Simulation summary

Ca2Fe10O17 (calcium iron oxide) (P321) by r2SCAN+U -> magnetic moment per atom 0.00 Bohr magnetons per atom
KLi2Ba2F7 (potassium lithium barium fluoride) (I4/mmm) by r2SCAN+rVV10 -> magnetic moment per atom 0.00 Bohr magnetons per atom
cubic perovskite RbUO3 by r2SCAN meta-GGA -> magnetic moment per atom 0.00 Bohr magnetons per atom
Nb-Pt compound Nb2Pt3 (I4/mmm) by r2SCAN meta-GGA -> magnetic moment per atom 0.00 Bohr magnetons per atom
TaMoSe2S2 (P2/c) by r2SCAN meta-GGA (remark: the magnetic order is undecided) -> magnetic moment per atom 0.00 Bohr magnetons per atom
Ba2PdH4 (barium palladium hydride) (I4/mmm) by r2SCAN+rVV10 -> magnetic moment per atom 0.00 Bohr magnetons per atom
Ti3Si5Sb (Pmmn) by r2SCAN meta-GGA -> magnetic moment per atom 0.00 Bohr magnetons per atom
TbCuSeS (P21/c) by HSE06 hybrid DFT (remark: 4f moments left out) -> magnetic moment per atom 0.00 Bohr magnetons per atom